{"compound": "near-interface In vacancy in Al2O3/In0.5Ga0.5As(110)", "system": "2.6 Å into the In0.5Ga0.5As from interface 2, the lower (110) face of In0.5Ga0.5As against Al2O3, at a site bonded to 4 As", "method": "r2SCAN meta-GGA", "remark": "one site in one model; one charge is only metastable; includes a wider rearrangement of the stack; the defect moves or rebonds away from this site; not converged with the cell's size; a charge may be bound only by the small cell; an unsure charge correction; the same calculation in HSE06 missed its lab check", "-1/-3 trap level above the In0.5Ga0.5As valence band edge [eV]": 0.58}
{"compound": "a P vacancy near the interface of pseudomorphic In0.5Ga0.5As on InP(001)", "system": "2.3 Å into the InP from interface 1, at a site bonded to 4 In", "method": "HSE06 hybrid DFT", "remark": "one site in one model; a metastable level; this method missed its lab check", "0/-1 trap level above the In0.5Ga0.5As valence band edge [eV]": 0.51, "thermodynamic transition level (0/-1), energy below the conduction band edge of In0.5Ga0.5As [eV]": 0.01, "0/-1 trap level above the InP valence band edge [eV]": 0.97, "thermodynamic transition level (0/-1), energy below the conduction band edge of InP [eV]": 0.35}